Calculated properties

Calculations on Nd3BeAlS7 (P63) with DFT-r2SCAN yield a formation energy of -1.98 eV per atom.
With r²SCAN+rVV10, we obtain for Cu11Mg4Sn4SbPo4Te16 (I-42m) a formation energy of -0.25 eV per atom.
Calculations on K2Na2GaVN4 (P2/c) with DFT-r2SCAN yield a formation energy of -0.49 eV per atom.
Calculations on HfTe4 (P21/m) with r²SCAN+rVV10 yield a formation energy of -0.58 eV per atom.
Calculations on Ni3Ga2GeO8 (P213) with r²SCAN+U yield a formation energy of -1.75 eV per atom.
Calculations on In2SbTe (R3m) with r²SCAN+rVV10 yield a formation energy of -0.25 eV per atom.
Calculations on HfZr2Ni2 (Pnnm) with DFT-r2SCAN yield a formation energy of -0.35 eV per atom.
Calculations on Ba3Si6O12N2 (Cm) with DFT-r2SCAN yield a formation energy of -2.79 eV per atom.